Crystal  Symmetry  Case  Theory  Remark  Result
migration of boron in the plane of the coincidence interface between Rh(111) and the N-terminated (111) face of TiN  -  domain-matched at 16:13 surface unit cells, 13.9° twist, TiN carrying strains of -0.4% and -0.4%  RPBE  the same calculation in r2SCAN missed its lab check; an idealized interface  segregation energy from its most stable site in bulk Rh (negative if bound) -0.17 eV
thermal ALD of Ir on Ir(100) from IrF6, then Si2H6  -  doses: 10 Pa for 2 s then 100 Pa for 10 s, with 5 s purges  a mean-field microkinetic model on r²SCAN+rVV10//rev-vdW-DF2 (worse than guessing on published processes)  this model missed its lab check; some by-products' volatility is assumed; no growth of Ir; that may be false, as this functional puts deposition too far uphill  net Ir growth per cycle (200 °C) 0.00 atoms/nm²; net Ir growth per cycle (300 °C) 0.059 atoms/nm²
amorphous In-Ga-Zn oxide (In:Ga:Zn = 1:3:2)  -  O atom (neighbours Ga at 1.84 Å (which has 4 O), Ga at 1.90 Å (5 O), In at 2.11 Å (5 O); 2.9 Å from the defect) at an O vacancy (charge +2; the missing O was bonded to 2 Ga and 1 Zn; nearest metals Ga at 1.9 Å, Zn at 2.6 Å, Ga at 2.6 Å, Ga at 3.3 Å and Zn at 3.4 Å)  r²SCAN ΔSCF  not checked against measurements; a learned potential made the glass; without the cell's charged background, about 0.2 eV higher per unit of positive charge  core-level O 1s binding-energy shift (relative to its element's mean in the defect-free film) 0.10 eV
cubic AlNi  No. 221  V_Al–He complex  RPBE on rescaled r²SCAN geometries  not checked against measurements; the lone vacancy reconstructs, with one Ni atom moved from its own site to a site of Al  log10 of the vacancies per host atom needed to trap half of the He (100 °C) -38.1; log10 of the vacancies per host atom needed to trap half of the He (400 °C) -20.8; log10 of the vacancies per host atom needed to trap half of the He (800 °C) -12.7